When ScAgO2 (space group No. 194) (at 12 GPa) is calculated with r2SCAN, the cell parameter a is 3.111 angstrom, the unit-cell parameter c is 12.25 angstrom, the density ρ is 5.978 g/cm3, the avg. NN distance rNN is 2.039 angstrom, the shortest Ag–neighbor distance in the first coordination shell is 2.028 angstrom and the longest Ag–neighbour distance in the first coordination sphere is 2.028 angstrom.
We ran rev-vdW-DF2 on TiSTe (space group No. 12) (remark: doubtful: it includes the strain energy of another functional's geometry) and found that its formation energy is -1.08 eV per atom.